Calculations on TaFeLaCaO6 (space group Pc) with DFT-r2SCAN yield a largest atomic moment of 3.41 μB, a magnetisation of 0.00 T and a lead of parallel spins over the best other order of -6 meV per magnetic atom.

With DFT-r2SCAN, we obtain for NaKGeO3 (space group Pna21) a bulk modulus of 50 GPa.

Calculations on Ba2S3 (space group I41md) with r²SCAN, from the elastic constants yield a longitudinal sound speed of a polycrystal of 3.70 km/s, a shear sound speed of a polycrystal of 1.93 km/s and a Debye temperature from the elastic constants of 205 K.

With HSEsol, we obtain for SrCu2GeSe4 (space group Ama2) an energy of formation of -0.85 eV/atom.

Calculations on the SnCu2Se2S (010) surface (space group Cc) with DFT-r2SCAN yield a surface energy of 0.39 J/m2.

Calculations on Al2GeO5 (space group I41/amd) with DFT-r2SCAN yield a density of 4.00 g/cm³, an energy above competing phases of 83 meV/atom and a cohesive energy of 5.82 eV/atom.

Calculations on Ga4SnSb2Te (space group I-4) (temperature: 300) with r²SCAN+rVV10 yield a lattice thermal conductivity along c at 300 K by the Boltzmann equation in r2SCAN of 12.50 W/(m K).

Calculations on the AlNa3As2 (141) surface (space group Ibam) with DFT-r2SCAN yield a surface energy of 0.47 J/m2.

With r²SCAN+rVV10, we obtain for SnCdAg2SeS3 (space group Pc) a shear modulus of 12 GPa and a Young's modulus of 34 GPa.

Calculations on Nb2Mg4O9 (space group P-3c1) with DFT-r2SCAN yield a calculated band gap of 4.14 eV.

With DFT-r2SCAN, we obtain for perovskite ScSmO3 an electronic permittivity of 4.47, a lowest optical vibration at Γ of 88 cm⁻¹, a highest vibration at Γ, with the longitudinal shift of 676 cm⁻¹, a lowest polar vibration of 102 cm⁻¹ and a static birefringence of 0.386.

With DFT-r2SCAN, we obtain for CsPN2 (space group C2/c) a net moment of 0.00 μB/atom.

With DFT-r2SCAN, we obtain for SmTh3Pt12 (space group P4/mmm) a density of 17.92 g/cm³, an energy above competing phases of -13 meV/atom and a states at Fermi level of 0.08 per eV per atom.

With BSE on r²SCAN, we obtain for Ga4Ba3O9 (space group P-1) (element: O, site: O4) a depth of the O K edge's first peak under the conduction band by the Bethe-Salpeter equation of -0.6 eV and a linear dichroism of the O K edge of 1.66 Mb.

With DFT-HSE06, we obtain for Y2SiSe (space group I41/amd) (temperature: 300) a share of the heat-carrying phonons' scattering that is by four-phonon collisions at 300 K by the Boltzmann equation in HSE06 of 11.7 % and a free path beyond which half of the heat is carried at 300 K by the Boltzmann equation in HSE06 of 56.8 nm.

Calculations on D022 Al3Nb with DFT-r2SCAN yield a shear modulus of 115 GPa and a Young's modulus of 269 GPa.